Within HSE06+SOC, electrons in the conduction band of AgAuCl4 (C2/c, no. 15) is found to have a Seebeck coefficient at 300 K (doping 1e+18 per cm³) of -524 μV/K, a Seebeck coefficient at 300 K (doping 1e+19 per cm³) of -328 μV/K, a Seebeck coefficient at 300 K (doping 1e+20 per cm³) of -149 μV/K and a Seebeck coefficient at 300 K (doping 1e+21 per cm³) of -30 μV/K.
Within r²SCAN+SOC, electrons in HgCd2SeS2 (Cmc21) is found to have a Seebeck coefficient at 300 K (doping 1e+18 per cm³) of -206 μV/K and a Seebeck coefficient at 300 K (doping 1e+19 per cm³) of -69 μV/K.
Within HSE06+SOC, electrons in the conduction band of Ba2Ca2As2O (I4/mmm, no. 139) is found to have a Seebeck coefficient at 300 K (doping 1e+18 per cm³) of -350 μV/K, a Seebeck coefficient at 300 K (doping 1e+19 per cm³) of -167 μV/K and a Seebeck coefficient at 300 K (doping 1e+20 per cm³) of -50 μV/K.
Within r²SCAN+SOC, holes in the valence band of AsPO4 (Pnma, no. 62) is found to have a Seebeck coefficient at 300 K (doping 1e+18 per cm³) of 748 μV/K, a Seebeck coefficient at 300 K (doping 1e+19 per cm³) of 549 μV/K, a Seebeck coefficient at 300 K (doping 1e+20 per cm³) of 353 μV/K and a Seebeck coefficient at 300 K (doping 1e+21 per cm³) of 171 μV/K.
Holes in the valence band of ScIrSi (Pnma, no. 62) was studied in HSE06+SOC, where its Seebeck coefficient at 300 K (doping 1e+18 per cm³) equals 11 μV/K, its Seebeck coefficient at 300 K (doping 1e+19 per cm³) equals 12 μV/K, its Seebeck coefficient at 300 K (doping 1e+20 per cm³) equals 16 μV/K and its Seebeck coefficient at 300 K (doping 1e+21 per cm³) equals 27 μV/K.
Holes in the valence band of Hf2(CN2)N2 (P-3m1, no. 164) was studied in HSE06+SOC, where its Seebeck coefficient at 300 K (doping 1e+18 per cm³) equals 632 μV/K, its Seebeck coefficient at 300 K (doping 1e+19 per cm³) equals 434 μV/K, its Seebeck coefficient at 300 K (doping 1e+20 per cm³) equals 236 μV/K and its Seebeck coefficient at 300 K (doping 1e+21 per cm³) equals 65 μV/K.
Within HSE06+SOC, holes in the valence band of Ba2InO3Br (P4/nmm, no. 129) is found to have a Seebeck coefficient at 300 K (doping 1e+18 per cm³) of 543 μV/K, a Seebeck coefficient at 300 K (doping 1e+19 per cm³) of 344 μV/K, a Seebeck coefficient at 300 K (doping 1e+20 per cm³) of 149 μV/K and a Seebeck coefficient at 300 K (doping 1e+21 per cm³) of 21 μV/K.
Holes in InSnF3 (Cm) was studied in HSE06+SOC, where its Seebeck coefficient at 300 K (doping 1e+18 per cm³) equals 474 μV/K, its Seebeck coefficient at 300 K (doping 1e+19 per cm³) equals 279 μV/K, its Seebeck coefficient at 300 K (doping 1e+20 per cm³) equals 109 μV/K and its Seebeck coefficient at 300 K (doping 1e+21 per cm³) equals 28 μV/K.
Electrons in KPF6 (R-3) was studied in r²SCAN+SOC, where its Seebeck coefficient at 300 K (doping 1e+18 per cm³) equals -429 μV/K, its Seebeck coefficient at 300 K (doping 1e+19 per cm³) equals -237 μV/K and its Seebeck coefficient at 300 K (doping 1e+20 per cm³) equals -82 μV/K.
Within HSE06+SOC, electrons in the conduction band of Pb4ZrTi3O12 (I4mm, no. 107) is found to have a Seebeck coefficient at 300 K (doping 1e+18 per cm³) of -582 μV/K, a Seebeck coefficient at 300 K (doping 1e+19 per cm³) of -390 μV/K, a Seebeck coefficient at 300 K (doping 1e+20 per cm³) of -216 μV/K and a Seebeck coefficient at 300 K (doping 1e+21 per cm³) of -54 μV/K.
Holes in the valence band of BiGa2O2(AsO4) (C2/c, no. 15) was studied in HSE06+SOC, where its Seebeck coefficient at 300 K (doping 1e+18 per cm³) equals 701 μV/K, its Seebeck coefficient at 300 K (doping 1e+19 per cm³) equals 503 μV/K, its Seebeck coefficient at 300 K (doping 1e+20 per cm³) equals 306 μV/K and its Seebeck coefficient at 300 K (doping 1e+21 per cm³) equals 122 μV/K.
Holes in the valence band of Zn2AlO2N (Cmc21, no. 36) was studied in r²SCAN+SOC, where its Seebeck coefficient at 300 K (doping 1e+18 per cm³) equals 593 μV/K, its Seebeck coefficient at 300 K (doping 1e+19 per cm³) equals 395 μV/K, its Seebeck coefficient at 300 K (doping 1e+20 per cm³) equals 208 μV/K and its Seebeck coefficient at 300 K (doping 1e+21 per cm³) equals 107 μV/K.
Holes in the valence band of K2PtH4 (P42/mnm, no. 136) was studied in HSE06+SOC (remark: The holes are so heavy that they may hop rather than move in bands, which the calculation assumes), where its Seebeck coefficient at 300 K (doping 1e+18 per cm³) equals 836 μV/K, its Seebeck coefficient at 300 K (doping 1e+19 per cm³) equals 638 μV/K, its Seebeck coefficient at 300 K (doping 1e+20 per cm³) equals 439 μV/K and its Seebeck coefficient at 300 K (doping 1e+21 per cm³) equals 238 μV/K.
Holes in the valence band of BaSrTiS4 (P21/m, no. 11) was studied in HSE06+SOC, where its Seebeck coefficient at 300 K (doping 1e+18 per cm³) equals 640 μV/K, its Seebeck coefficient at 300 K (doping 1e+19 per cm³) equals 441 μV/K, its Seebeck coefficient at 300 K (doping 1e+20 per cm³) equals 243 μV/K and its Seebeck coefficient at 300 K (doping 1e+21 per cm³) equals 67 μV/K.
Electrons in Ba2Sb2O2Se3 (C2/m) was studied in HSE06+SOC, where its Seebeck coefficient at 300 K (doping 1e+18 per cm³) equals -565 μV/K, its Seebeck coefficient at 300 K (doping 1e+19 per cm³) equals -367 μV/K, its Seebeck coefficient at 300 K (doping 1e+20 per cm³) equals -170 μV/K and its Seebeck coefficient at 300 K (doping 1e+21 per cm³) equals -11 μV/K.
Within HSE06+SOC, electrons in the conduction band of ordered In0.25Al0.75P (P-43m, no. 215) is found to have a Seebeck coefficient at 300 K (doping 1e+18 per cm³) of -497 μV/K, a Seebeck coefficient at 300 K (doping 1e+19 per cm³) of -301 μV/K, a Seebeck coefficient at 300 K (doping 1e+20 per cm³) of -124 μV/K and a Seebeck coefficient at 300 K (doping 1e+21 per cm³) of -36 μV/K.
Within HSE06+SOC, electrons in the conduction band of Ag2HgGeS4 (I-42m, no. 121) is found to have a Seebeck coefficient at 300 K (doping 1e+18 per cm³) of -260 μV/K, a Seebeck coefficient at 300 K (doping 1e+19 per cm³) of -98 μV/K and a Seebeck coefficient at 300 K (doping 1e+20 per cm³) of -27 μV/K.
Within HSE06+SOC, electrons in the conduction band of ZnAlON (Pca21, no. 29) is found to have a Seebeck coefficient at 300 K (doping 1e+18 per cm³) of -336 μV/K, a Seebeck coefficient at 300 K (doping 1e+19 per cm³) of -154 μV/K and a Seebeck coefficient at 300 K (doping 1e+20 per cm³) of -42 μV/K.
Within HSE06+SOC, electrons in the conduction band of CaZnOSe (P63mc, no. 186) is found to have a Seebeck coefficient at 300 K (doping 1e+18 per cm³) of -306 μV/K, a Seebeck coefficient at 300 K (doping 1e+19 per cm³) of -129 μV/K and a Seebeck coefficient at 300 K (doping 1e+20 per cm³) of -34 μV/K.
Within HSE06+SOC, holes in the valence band of In4SiS4 (Cc, no. 9) is found to have a Seebeck coefficient at 300 K (doping 1e+18 per cm³) of 536 μV/K, a Seebeck coefficient at 300 K (doping 1e+19 per cm³) of 340 μV/K, a Seebeck coefficient at 300 K (doping 1e+20 per cm³) of 156 μV/K and a Seebeck coefficient at 300 K (doping 1e+21 per cm³) of 34 μV/K.
Electrons in the conduction band of TbN (Fm-3m, no. 225) was studied in r²SCAN+SOC (remark: The undoped crystal's own electrons and holes change the coefficient by 10 μV/K or more up to 10¹⁹ per cm³ at 600 K and up to 10¹⁹ at 900 K, and the second set's often at heavier doping and lower temperature too. Those values hang on the gap, and on giving electrons and holes the same relaxation time. r2SCAN usually makes a gap too narrow. In the DFT code and without spin-orbit coupling, HSE06 gives these bands a gap of 0.79 eV), where its Seebeck coefficient at 300 K (doping 1e+18 per cm³) equals -406 μV/K, its Seebeck coefficient at 300 K (doping 1e+19 per cm³) equals -216 μV/K and its Seebeck coefficient at 300 K (doping 1e+20 per cm³) equals -73 μV/K.
Within HSE06+SOC, electrons in the conduction band of Zr3WN6 (Cmc21, no. 36) is found to have a Seebeck coefficient at 300 K (doping 1e+18 per cm³) of -558 μV/K, a Seebeck coefficient at 300 K (doping 1e+19 per cm³) of -361 μV/K, a Seebeck coefficient at 300 K (doping 1e+20 per cm³) of -177 μV/K and a Seebeck coefficient at 300 K (doping 1e+21 per cm³) of -61 μV/K.
Within r²SCAN+SOC, holes in the valence band of LaSbF8 (P21/m, no. 11) (remark: The holes are so heavy that they may hop rather than move in bands, which the calculation assumes) is found to have a Seebeck coefficient at 300 K (doping 1e+18 per cm³) of 802 μV/K, a Seebeck coefficient at 300 K (doping 1e+19 per cm³) of 604 μV/K, a Seebeck coefficient at 300 K (doping 1e+20 per cm³) of 406 μV/K and a Seebeck coefficient at 300 K (doping 1e+21 per cm³) of 205 μV/K.
Electrons in the conduction band of Cs2PdF6 (Fm-3m, no. 225) was studied in HSE06+SOC, where its Seebeck coefficient at 300 K (doping 1e+18 per cm³) equals -728 μV/K, its Seebeck coefficient at 300 K (doping 1e+19 per cm³) equals -530 μV/K, its Seebeck coefficient at 300 K (doping 1e+20 per cm³) equals -333 μV/K and its Seebeck coefficient at 300 K (doping 1e+21 per cm³) equals -146 μV/K.
Holes in the valence band of Mg2ZnSeS2 (Cmc21, no. 36) was studied in HSE06+SOC, where its Seebeck coefficient at 300 K (doping 1e+18 per cm³) equals 574 μV/K, its Seebeck coefficient at 300 K (doping 1e+19 per cm³) equals 378 μV/K, its Seebeck coefficient at 300 K (doping 1e+20 per cm³) equals 199 μV/K and its Seebeck coefficient at 300 K (doping 1e+21 per cm³) equals 71 μV/K.
Within HSE06+SOC, electrons in the conduction band of BaInAsO (Pmc21, no. 26) is found to have a Seebeck coefficient at 300 K (doping 1e+18 per cm³) of -344 μV/K, a Seebeck coefficient at 300 K (doping 1e+19 per cm³) of -161 μV/K and a Seebeck coefficient at 300 K (doping 1e+20 per cm³) of -48 μV/K.
Holes in the valence band of orthorhombic AgInS2 was studied in r²SCAN+SOC (remark: The undoped crystal's own electrons and holes change the coefficient by 10 μV/K or more up to 10¹⁸ per cm³ at 900 K, and the second set's often at heavier doping and lower temperature too. Those values hang on the gap, and on giving electrons and holes the same relaxation time. r2SCAN usually makes a gap too narrow. HSE06 gives these bands a gap of 1.61 eV), where its Seebeck coefficient at 300 K (doping 1e+18 per cm³) equals 534 μV/K, its Seebeck coefficient at 300 K (doping 1e+19 per cm³) equals 341 μV/K, its Seebeck coefficient at 300 K (doping 1e+20 per cm³) equals 179 μV/K and its Seebeck coefficient at 300 K (doping 1e+21 per cm³) equals 75 μV/K.
Holes in the valence band of BaCu2SnSeS3 (P1, no. 1) was studied in r²SCAN+SOC (remark: The undoped crystal's own electrons and holes change the coefficient by 10 μV/K or more up to 10¹⁸ per cm³ at 900 K, and the second set's often at heavier doping and lower temperature too. Those values hang on the gap, and on giving electrons and holes the same relaxation time. r2SCAN usually makes a gap too narrow. HSE06 gives these bands a gap of 1.97 eV), where its Seebeck coefficient at 300 K (doping 1e+18 per cm³) equals 601 μV/K, its Seebeck coefficient at 300 K (doping 1e+19 per cm³) equals 405 μV/K, its Seebeck coefficient at 300 K (doping 1e+20 per cm³) equals 227 μV/K and its Seebeck coefficient at 300 K (doping 1e+21 per cm³) equals 94 μV/K.
Within HSE06+SOC, holes in the valence band of Y2Ag2Te3Se (Cm, no. 8) is found to have a Seebeck coefficient at 300 K (doping 1e+18 per cm³) of 360 μV/K, a Seebeck coefficient at 300 K (doping 1e+19 per cm³) of 176 μV/K and a Seebeck coefficient at 300 K (doping 1e+20 per cm³) of 58 μV/K.
Within r²SCAN+SOC, electrons in the conduction band of Sr2GaGeP (P21/m, no. 11) (remark: The undoped crystal's own electrons and holes change the coefficient by 10 μV/K or more up to 10¹⁹ per cm³ at 300 K, up to 10²⁰ at 600 K and up to 10²⁰ at 900 K, and the second set's often at heavier doping and lower temperature too. Those values, of which some even have their sign reversed, hang on the gap, and on giving electrons and holes the same relaxation time. r2SCAN usually makes a gap too narrow. HSE06 gives these bands a gap of 0.39 eV) is found to have a Seebeck coefficient at 300 K (doping 1e+18 per cm³) of -45 μV/K, a Seebeck coefficient at 300 K (doping 1e+19 per cm³) of -324 μV/K, a Seebeck coefficient at 300 K (doping 1e+20 per cm³) of -170 μV/K and a Seebeck coefficient at 300 K (doping 1e+21 per cm³) of -43 μV/K.
Within HSE06+SOC, electrons in the conduction band of CuInSiTe4 (I-4, no. 82) is found to have a Seebeck coefficient at 300 K (doping 1e+18 per cm³) of -516 μV/K, a Seebeck coefficient at 300 K (doping 1e+19 per cm³) of -321 μV/K, a Seebeck coefficient at 300 K (doping 1e+20 per cm³) of -148 μV/K and a Seebeck coefficient at 300 K (doping 1e+21 per cm³) of -49 μV/K.
Holes in CuGa3P2Se2 (P-4m2) was studied in r²SCAN+SOC (remark: The undoped crystal's own electrons and holes change the coefficient by 10 μV/K or more up to 10¹⁹ per cm³ at 900 K, and the second set's often at heavier doping and lower temperature too. Those values hang on the gap, and on giving electrons and holes the same relaxation time. r2SCAN usually makes a gap too narrow. HSE06 gives these bands a gap of 1.53 eV), where its Seebeck coefficient at 300 K (doping 1e+18 per cm³) equals 557 μV/K, its Seebeck coefficient at 300 K (doping 1e+19 per cm³) equals 362 μV/K, its Seebeck coefficient at 300 K (doping 1e+20 per cm³) equals 187 μV/K and its Seebeck coefficient at 300 K (doping 1e+21 per cm³) equals 79 μV/K.